Simulation summary

PBE0-D3(BJ)/SMD//B3LYP-D4 with 12 explicit outer waters gives the reaction [WO2(C6H4O2)(OH)(H2O)]⁻(aq) ⇌ [WO3(C6H4O2)(H2O)]²⁻(aq) + H⁺(aq) (ligand, in any protonation state: catecholate) (remark: the same calculation in ωB97M-V/SMD missed its lab check; the method's mean absolute error on like measurements is 2.2 log units) a pKa at 25 °C of 5.5.

PBE0-D3(BJ)/SMD//B3LYP-D4 with no outer waters and a literature proton hydration energy predicts that the acid dissociation [MoO2(C2O4)(H2O)2] ⇌ [MoO2(C2O4)(OH)(H2O)]⁻ + H⁺ in water (ligand, in any protonation state: oxalate) (remark: the same calculation in ωB97M-V/SMD missed its lab check; the method's mean absolute error on like measurements is 4.1 log units) has a pKa at 25 °C of -6.3.

ωB97M-V/SMD//B3LYP-D4 with 12 explicit outer waters plus a DLPNO-CCSD(T) correction found without them gives the reaction [Sn(OH)(H2O)3]⁺ ⇌ [Sn(OH)2(H2O)] + H2O + H⁺ in aqueous solution (remark: the same calculation in ωB97M-V/SMD missed its lab check; the method's mean absolute error on like measurements is 1.9 log units) a pKa at 25 °C of 5.1.

ωB97M-V/SMD//B3LYP-D4 with 12 explicit outer waters predicts that the acid dissociation [HfCl3(OH)(H2O)2] ⇌ [HfCl3(OH)2(H2O)]⁻ + H⁺ in water (remark: this method missed its lab check; the method's mean absolute error on like measurements is 1.6 log units) has a pKa at 25 °C of 2.9 and a standard Gibbs energy of reaction at 25 °C of 16.5 kJ/mol.

r2SCAN-D4/SMD//B3LYP-D4 with 12 explicit outer waters predicts that the acid dissociation [SnF2(OH)2(H2O)2] ⇌ [SnF2(OH)3(H2O)]⁻ + H⁺ in water (remark: the same calculation in ωB97M-V/SMD missed its lab check; the method's mean absolute error on like measurements is 2.6 log units) has a pKa at 25 °C of 3.5.

PBE0-D3(BJ)/SMD//B3LYP-D4 with no outer waters and a literature proton hydration energy predicts that the aqueous equilibrium [Co(NH2OH)(H2O)5]²⁺ ⇌ [Co(NH2OH)(OH)(H2O)4]⁺ + H⁺ (ligand, in any protonation state: hydroxylamine) (remark: the same calculation in ωB97M-V/SMD missed its lab check; the method's mean absolute error on like measurements is 4.1 log units) has a pKa at 25 °C of 6.6.

ωB97M-V/SMD//B3LYP-D4 with 12 explicit outer waters plus a DLPNO-CCSD(T) correction found without them predicts that the acid dissociation [Cu(CH2N5)(H2O)] ⇌ [Cu(CH2N5)(OH)]⁻ + H⁺ in water (ligand, in any protonation state: 5-aminotetrazolate) (remark: the same calculation in ωB97M-V/SMD missed its lab check; the method's mean absolute error on like measurements is 1.9 log units) has a pKa at 25 °C of 7.2.

ωB97M-V/C-PCM//B3LYP-D4 with no outer waters and a literature proton hydration energy predicts that the loss of H⁺ and 2 H2O from [Ag(NH2OH)(H2O)3]⁺ in water to give [Ag(NH2OH)(OH)] (ligand, in any protonation state: hydroxylamine) (remark: the same calculation in ωB97M-V/SMD missed its lab check) has a pKa at 25 °C of 10.8.

ωB97M-V/SMD//B3LYP-D4 with 12 explicit outer waters gives [Sn(OH)2(H2O)4]2+ = [Sn(OH)3(H2O)3]+ + H+ (aqueous) (remark: this method missed its lab check; the method's mean absolute error on like measurements is 1.6 log units; a structure keeps a stray imaginary mode) a pKa at 25 °C of 0.1 and a standard Gibbs energy of reaction at 25 °C of 0.6 kJ/mol.

ωB97M-V/SMD//B3LYP-D4 with no outer waters and a literature proton hydration energy gives the formation of neutral [VO(O2)(OH)(H2O)3] and H⁺ from the [VO(O2)(H2O)4]⁺ cation in water (ligand, in any protonation state: peroxide) (remark: this method missed its lab check; the method's mean absolute error on like measurements is 4.1 log units) a pKa at 25 °C of 0.6 and a standard Gibbs energy of reaction at 25 °C of 3.4 kJ/mol.

ωB97M-V/SMD//B3LYP-D4 with 12 explicit outer waters plus a DLPNO-CCSD(T) correction found without them predicts that the formation of neutral [Ru(NO3)(OH)(H2O)4] and H⁺ from the [Ru(NO3)(H2O)5]⁺ cation in water (ligand, in any protonation state: nitrate) (remark: the same calculation in ωB97M-V/SMD missed its lab check; the method's mean absolute error on like measurements is 1.9 log units) has a pKa at 25 °C of 9.9.

PBE0-D3(BJ)/SMD//B3LYP-D4 with no outer waters and a literature proton hydration energy predicts that the acid dissociation [Cu(C5H7O2)(H2O)] ⇌ [Cu(C5H7O2)(OH)]⁻ + H⁺ in water (ligand, in any protonation state: acetylacetonate) (remark: the same calculation in ωB97M-V/SMD missed its lab check; the method's mean absolute error on like measurements is 4.1 log units) has a pKa at 25 °C of 13.6.

r2SCAN-D4/SMD//B3LYP-D4 with 12 explicit outer waters gives [CeO(H2O)6]2+ = [Ce(OH)3(H2O)4]+ + H+ (aqueous) (remark: the same calculation in ωB97M-V/SMD missed its lab check; the method's mean absolute error on like measurements is 2.6 log units) a pKa at 25 °C of 0.7.

ωB97M-V/SMD//B3LYP-D4 with no outer waters and a literature proton hydration energy predicts that the aqueous equilibrium C4H4O4 ⇌ C4H3O4⁻ + H⁺ (ligand, in any protonation state: maleate) (remark: this method missed its lab check; the method's mean absolute error on like measurements is 3.0 log units) has a pKa at 25 °C of 2.6 and a standard Gibbs energy of reaction at 25 °C of 15.0 kJ/mol.

ωB97M-V/SMD//B3LYP-D4 with no outer waters and a literature proton hydration energy predicts that the aqueous equilibrium [Ta(O2)(OH)4(H2O)]⁻ ⇌ [Ta(O2)(OH)5]²⁻ + H⁺ (ligand, in any protonation state: peroxide) (remark: this method missed its lab check; the method's mean absolute error on like measurements is 4.1 log units) has a pKa at 25 °C of 7.9 and a standard Gibbs energy of reaction at 25 °C of 44.9 kJ/mol.

ωB97M-V/C-PCM//B3LYP-D4 with no outer waters and a literature proton hydration energy gives the aqueous equilibrium [Bi(NH3)(H2O)7]³⁺ ⇌ [Bi(NH3)(OH)(H2O)5]²⁺ + H2O + H⁺ (remark: the same calculation in ωB97M-V/SMD missed its lab check) a pKa at 25 °C of -8.4.

PBE0-D3(BJ)/SMD//B3LYP-D4 with no outer waters and a literature proton hydration energy predicts that [Co(HO2)(H2O)5]2+ = [Co(O2)(H2O)5]+ + H+ (aqueous) (ligand, in any protonation state: peroxide) (remark: the same calculation in ωB97M-V/SMD missed its lab check; the method's mean absolute error on like measurements is 4.1 log units; a ligand is largely a radical, so the oxidation state is only formal) has a pKa at 25 °C of -2.0.

PBE0-D3(BJ)/SMD//B3LYP-D4 with no outer waters and a literature proton hydration energy predicts that the aqueous equilibrium [Fe(C6H5N3)(H2O)5]³⁺ ⇌ [Fe(C6H5N3)(OH)(H2O)4]²⁺ + H⁺ (ligand, in any protonation state: benzotriazole) (remark: the same calculation in ωB97M-V/SMD missed its lab check; the method's mean absolute error on like measurements is 4.1 log units) has a pKa at 25 °C of -5.8.

LC-ωPBE-D3(BJ)/SMD//B3LYP-D4 with no outer waters and a literature proton hydration energy gives the aqueous equilibrium [CoF4(H2O)2]⁻ ⇌ [CoF4(OH)(H2O)]²⁻ + H⁺ (remark: the same calculation in ωB97M-V/SMD missed its lab check; the method's mean absolute error on like measurements is 4.1 log units) a pKa at 25 °C of 12.9.

ωB97M-V/SMD//B3LYP-D4 with 12 explicit outer waters predicts that the aqueous equilibrium [MoO(OH)4]⁻ + H2O ⇌ [MoO(OH)5]²⁻ + H⁺ (remark: this method missed its lab check; the method's mean absolute error on like measurements is 1.6 log units) has a pKa at 25 °C of 13.8 and a standard Gibbs energy of reaction at 25 °C of 78.7 kJ/mol.

LC-ωPBE-D3(BJ)/SMD//B3LYP-D4 with no outer waters and a literature proton hydration energy gives the aqueous equilibrium [Ru(NH3)(H2O)5]³⁺ ⇌ [Ru(NH3)(OH)(H2O)4]²⁺ + H⁺ (remark: the same calculation in ωB97M-V/SMD missed its lab check; the method's mean absolute error on like measurements is 4.1 log units) a pKa at 25 °C of -3.3.

ωB97M-V/SMD//B3LYP-D4 with 12 explicit outer waters plus a DLPNO-CCSD(T) correction found without them predicts that the solution-phase equilibrium [In(C2HO4)(H2O)6]²⁺ ⇌ [In(C2O4)(H2O)4]⁺ + H⁺ + 2 H2O (solvent: water) (ligand, in any protonation state: oxalate) (remark: the same calculation in ωB97M-V/SMD missed its lab check; the method's mean absolute error on like measurements is 1.9 log units) has a pKa at 25 °C of -7.3.

DLPNO-CCSD(T)/CBS//B3LYP-D4 plus ωB97M-V/SMD solvation with no outer waters and a literature proton hydration energy predicts that the acid dissociation [Pt(OH)4(H2O)2] ⇌ [Pt(OH)5(H2O)]⁻ + H⁺ in water (remark: the same calculation in ωB97M-V/SMD missed its lab check; the method's mean absolute error on like measurements is 4.4 log units) has a pKa at 25 °C of 5.7.

PBE0-D3(BJ)/SMD//B3LYP-D4 with no outer waters and a literature proton hydration energy gives the reaction [Hf(OH)5(H2O)]⁻(aq) ⇌ [Hf(OH)6]²⁻(aq) + H⁺(aq) (remark: the same calculation in ωB97M-V/SMD missed its lab check; the method's mean absolute error on like measurements is 4.1 log units) a pKa at 25 °C of 15.5.

PBE0-D3(BJ)/SMD//B3LYP-D4 with no outer waters and a literature proton hydration energy gives the aqueous equilibrium HNO2 ⇌ NO2⁻ + H⁺ (ligand, in any protonation state: nitrite) (remark: the same calculation in ωB97M-V/SMD missed its lab check; the method's mean absolute error on like measurements is 3.8 log units) a pKa at 25 °C of 3.6.

r2SCAN-D4/SMD//B3LYP-D4 with no outer waters and a literature proton hydration energy gives the acid dissociation [Si(H3SiO4)(OH)3] ⇌ [Si(H2SiO4)(OH)3]⁻ + H⁺ in water (ligand, in any protonation state: silicate) (remark: the same calculation in ωB97M-V/SMD missed its lab check; the method's mean absolute error on like measurements is 4.0 log units) a pKa at 25 °C of 10.7.

r2SCAN-D4/SMD//B3LYP-D4 with 12 explicit outer waters gives the reaction [ZnF3(H2O)2]⁻(aq) ⇌ [ZnF3(OH)(H2O)]²⁻(aq) + H⁺(aq) (remark: the same calculation in ωB97M-V/SMD missed its lab check; the method's mean absolute error on like measurements is 2.6 log units) a pKa at 25 °C of 8.5.

ωB97M-V/C-PCM//B3LYP-D4 with no outer waters and a literature proton hydration energy gives the aqueous equilibrium [Ge(C2O4)(OH)3(H2O)]⁻ ⇌ [Ge(C2O4)(OH)4]²⁻ + H⁺ (ligand, in any protonation state: oxalate) (remark: the same calculation in ωB97M-V/SMD missed its lab check) a pKa at 25 °C of 8.4.

ωB97M-V/SMD//B3LYP-D4 with no outer waters and a literature proton hydration energy gives the formation of neutral [FeCl(OH)(H2O)4] and H⁺ from the [FeCl(H2O)5]⁺ cation in water (remark: this method missed its lab check; the method's mean absolute error on like measurements is 4.1 log units) a pKa at 25 °C of 9.1 and a standard Gibbs energy of reaction at 25 °C of 52.0 kJ/mol.

DLPNO-CCSD(T)/CBS//B3LYP-D4 plus ωB97M-V/SMD solvation with no outer waters and a literature proton hydration energy predicts that the aqueous acid–base equilibrium C2H6NO2⁺ ⇌ H⁺ + C2H5NO2 (ligand, in any protonation state: glycinate) (remark: the same calculation in ωB97M-V/SMD missed its lab check; the method's mean absolute error on like measurements is 3.2 log units) has a pKa at 25 °C of 3.1.

r2SCAN-D4/SMD//B3LYP-D4 with 12 explicit outer waters gives [Fe(C6H5O2)(H2O)4]2+ = [Fe(C6H4O2)(H2O)4]+ + H+ (aqueous) (ligand, in any protonation state: catecholate) (remark: the same calculation in ωB97M-V/SMD missed its lab check; the method's mean absolute error on like measurements is 2.6 log units; a ligand is largely a radical, so the oxidation state is only formal) a pKa at 25 °C of -5.1.

PBE0-D3(BJ)/SMD//B3LYP-D4 with 12 explicit outer waters gives the reaction [MoO3(C2H4NO2)(H2O)]⁻(aq) ⇌ [MoO3(C2H4NO2)(OH)]²⁻(aq) + H⁺(aq) (ligand, in any protonation state: glycinate) (remark: the same calculation in ωB97M-V/SMD missed its lab check; the method's mean absolute error on like measurements is 2.2 log units) a pKa at 25 °C of 10.3.